First-principles data

* amorphous InGaZnO4 of low density (4.75 g/cm³), In atom (neighbours O at 2.09, 2.13, 2.20, 2.25, 2.30 and 2.44 Å; nearest metal Zn at 2.88 Å; 3.87 Å from the defect) at an O vacancy (charge +1; the missing O was bonded to 1 In and 3 Zn; nearest metals In at 2.1 Å, Zn at 2.1 Å, Zn at 2.4 Å, Zn at 3.0 Å and Zn at 3.1 Å): r2SCAN (remark: a learned potential made the glass; it may ionize in a larger cell; this form is never the stable one in HSE06) site-projected s spin magnetisation (PAW sphere) 0.005 electrons, p-projected spin density integrated over the atomic PAW sphere -0.001 electrons, d-orbital spin population in the atom's PAW sphere 0.000 electrons